Calculated properties

According to rev-vdW-DF2, F at a subsurface interstitial site of the C54-phase TiSi₂(131) surface terminated by both Si and Ti (axes a < b < c, the most weakly bound atom of an adsorbed layer of 5.4 F atoms/nm² (4 per cell), with the others left on the surface, most stable site 2.15 to 4.3 Å deep) (remark: metastable, as a structure with a displaced host atom lies lower) has a perpendicular height of fluorine measured from the outermost atoms of the clean surface of -3.39 Å, a F–Si NN distance of 1.88 Å, a F–Ti NN distance of 2.01 Å, a distance from F to its nearest F neighbor in the adlayer of 5.53 Å and a F Bader charge of -0.91 e.